Simulation summary

compound  space group  case  functional  remark  result
polar o-HfO<sub>2</sub> with 3.12% of the cations replaced by Be and 1.56% of the O sites left vacant as compensation  -  (001) layer strained biaxially by -2%, random alloy modelled by a single Hf<sub>31</sub>BeO<sub>63</sub> SQS, no domain walls, long axis as 1 and polarization direction as 3, fluorite taken as the nonpolar reference  DFT (r2SCAN)  not checked against measurements  effective thin-film piezoelectric coefficient d<sub>33</sub>,f (substrate-clamped, along the surface normal) -2.30 pm/V
SiO2 on Si(001)  -  Si dangling bond (backed by three Si, a model of the Pb1 centre) with added SH near the interface, 0.7 Å into the Si from interface 2  DFT (r2SCAN)  one site in one model; the site was built around H, so may be tight; a lower structure may be missing; not checked against measurements  E<sub>B</sub> vs. free SH radical, positive if bound, constant charge 0 2.81 eV; binding energy (positive if bound) relative to a free SH radical (Fermi level at the VBM of Si) 2.81 eV; binding energy (positive if bound) relative to a free SH radical (Fermi level at mid-gap of Si) 2.81 eV; binding energy (positive if bound) relative to a free SH radical (Fermi level at the CBM of Si) 2.74 eV
slab model of the orthorhombic Pca21 ZrO<sub>2</sub> (100) surface (free-standing, 6 cation layers)  -  polar along c, each face carrying 1 × 2 F in place of 1 O per 26 Å²  HSE06 on r²SCAN+rVV10 geometries  not checked against measurements  surface energy σ (mean of both faces, relative to the crystal and free HF and H2O at 0 K) -0.12 J m-2; E − E<sub>ref</sub> (ref.: bulk monoclinic P21/c with isolated HF and H<sub>2</sub>O at 0 K) 29.2 meV per cation; bulk energy difference ΔE, parent phase minus monoclinic (P21/c) phase 62.7 meV per cation; ΔE<sub>rxn</sub> per O exchanged for 2 F (clean-slab reference, HF consumed, H<sub>2</sub>O formed, negative if favored) -2.407 eV; unsigned vacuum potential jump ΔV<sub>vac</sub> between opposite faces 0.00 eV; shift in bulk-based ionization potential from the bare-slab value (averaged over both surfaces) 0.44 eV
gaseous 1,3-C4F6  -  name: hexafluoro-1,3-butadiene  binary-encounter-Bethe (BEB) theory on Hartree-Fock orbitals with an ωB97M-V threshold  not checked against measurements; its ionization threshold is unsure  electron energy at the peak of the ionisation cross section 116 eV
a-InGaZnO (In:Ga:Zn = 2:3:1)  -  metal with a share of the trapped electrons at an O vacancy holding one H (charge -1; with two electrons trapped on metals)  r²SCAN ΔSCF  not checked against measurements; a learned potential made the glass; most sites may ionize in a larger cell; most sites are probably less stable than at charge +1  1-standard-deviation spread of the Ga 2p XPS chemical shift over the 5 sites at which that atom is gallium 0.22 eV
reaction Ru(C2H5)Cp(CO)2* → Ru(C2H4)Cp(CO)2* + H* on Ru(0001) precovered with 7.5 H per nm²  -  A = 1.59 nm²  r²SCAN+rVV10//rev-vdW-DF2  the same calculation in rev-vdW-DF2 missed its lab check on clean surfaces' barriers  activation energy (E<sub>a</sub>) relative to the adsorbed reactant state 0.69 eV; E<sub>TS</sub> relative to the gas-phase reactant -2.38 eV; TS energy shift, covered minus clean surface, gas-referenced 0.21 eV
gaseous W(CF3)F5⁻  -  doublet, anion of: pentafluoro(trifluoromethyl)tungsten  ωB97X-D3(BJ)  -  zero-point energy 0.649 eV
unfunctionalized TiN(100)  -  ordered monolayer of the alkyne C10H18 (R-C≡CH → RCC* + ½ H2, R = octyl)  rev-vdW-DF2  this kind of calculation missed its lab check  surface density that minimises the energy per adsorbed molecule (3.2, 3.74 and 4.48 compared) 4.48 molecules/nm²
gaseous AlCl2(SH)  -  name: dichloro(sulfanyl)aluminium  CCSD(T)//ωB97X-D3(BJ)  not checked against measurements  first vertical ionization energy 10.66 eV; IE_ad 10.13 eV; EA_ad 1.13 eV; anion vertical electron detachment energy (VEDE) 2.31 eV
a-InGaZnO (In:Ga:Zn = 1:2:1)  -  O atom (bonded to 1 In and 2 Ga; 2.81 Å from the defect) at an O vacancy (charge +2; the missing O was bonded to 2 In and 1 Ga; nearest metals In at 2.4 Å, Ga at 2.6 Å, Ga at 2.8 Å, In at 3.0 Å and Ga at 3.2 Å)  LAK on r²SCAN geometries  such values missed their lab check; a learned potential made the glass  ¹⁷O quadrupolar coupling constant C_Q 4.42 MHz
aqueous [Cu(C2H3O3)(H2O)4]⁺  -  octahedral, doublet, ligand bound by 1 alcohol OH and 1 carboxyl O, protonated at coordinated alcohol O; ligand, in any protonation state: glycolate  ωB97M-V/SMD//B3LYP-D4 with 12 explicit outer waters  -  total outer-water charge (IAO) 0.37 e
wurtzite CdSe  P63mc  Fe on Cd's site, with the pure elements as reservoirs  hybrid DFT (HSE06)  a hybrid suits this metal reservoir poorly; not checked against measurements  defect formation enthalpy with the Fermi energy at midgap 0.13 eV; most stable charge state with the Fermi level at midgap 0.00 e; formation energy at the VBM for charge state +1 -0.23 eV; formation energy at the VBM for charge state 0 0.13 eV
amorphous InGaZnO4 of low density (4.75 g/cm³)  -  O atom (bonded to 1 In, 1 Ga and 1 Zn; 2.69 Å from the defect) at interstitial H (charge -1; as a hydroxyl; nearest metals Zn at 2.4 Å, Zn at 2.4 Å, Zn at 2.5 Å, Zn at 2.5 Å and Ga at 2.6 Å)  LAK on r²SCAN geometries  such values missed their lab check; a learned potential made the glass; it may ionize in a larger cell; metals trap two of the electrons, and in HSE06 such forms are almost never as stable as charge +1  ¹⁷O quadrupolar coupling constant C_Q 3.52 MHz
wurtzite AlN with 16.7% Gd on the cation sublattice  -  (0001) layer, +1% biaxial strain, one quasi-random Al<sub>40</sub>Gd<sub>8</sub>N<sub>48</sub> structure, lowest polarization-inversion path found with no constraint on the path, 48 formula units  DFT (LDA)  not checked against measurements  ferroelectric switching barrier 63.5 meV per formula unit
[TaOF<sub>2</sub>(OH)<sub>3</sub>]²⁻ dianion in the aqueous phase  -  octahedral, S = 0  ωB97M-V/SMD//B3LYP-D4 with no outer waters  -  E(HOMO) -10.002 eV; LUMO eigenvalue (state may have diffuse character) 0.983 eV; solvation energy from a continuum solvent model -902.9 kJ/mol; dipole moment (origin at the center of mass) 5.98 D
Al (aluminum)  Fm-3m, no. 225  Ir_Al at the ISF on the (111) plane  r²SCAN (VASP)  a relaxation didn't converge  defect relaxation volume away from the fault, in the bulk-like region -7.3 Å³